{"compound": "amorphous InGaZnO4 cooled from the melt at 270 K/ps", "system": "In atom (neighbours O at 2.07, 2.13, 2.19, 2.20, 2.20 and 2.45 Å; nearest metal Zn at 2.93 Å; 4.3 Å from the defect) at interstitial H (charge 0; as H on metal; nearest metals Zn at 1.8 Å, Zn at 2.0 Å, In at 2.3 Å, Ga at 2.7 Å and Ga at 3.1 Å)", "method": "HSE06 on r2SCAN geometries", "remark": "a learned potential made the glass; this method's Ga and In couplings were 30 to 70% too small in two measured radicals; the isotropic part lacks core polarization; this form is never the stable one in HSE06", "¹¹⁵In Fermi contact hyperfine coupling [MHz]": -57.1, "principal hyperfine parameter Aii of ¹¹⁵In (smallest in magnitude) [MHz]": -51.4, "A_mid(¹¹⁵In) (hyperfine principal value of intermediate magnitude) [MHz]": -59.7, "principal ¹¹⁵In hyperfine coupling constant of greatest magnitude [MHz]": -60.3}